When aqueous-phase scission by HF of the phosphorus–oxygen bond in PO(OH)$_{2}$-OSi(OH)$_{3}$ (a cluster representing phosphorus-doped silica glass) (with 3 extra explicit water molecules and 1 M etchant, via an associative route) is calculated with ωB97M-V/C-PCM//B3LYP-D4 (remark: this method missed its lab check; the change with temperature is unreliable), the log10(k$_{Eyring}$/s⁻¹) per bond at 80 °C with 1 mol/L etchant is -5.2. When a tungsten-for-silicon substitution (W$_{\mathrm{Si}}$) in beta-SiC (3C polytype, charge +1, spin 1/2, about D2d symmetry, nucleus: Si with 4 C at 1.88 to 1.89 Å, 6.18 Å from the atom with the most spin, mean of 8 alike) is calculated with r2SCAN on HSE06 geometries, the local spin population from Voronoi analysis is 0.001 electrons.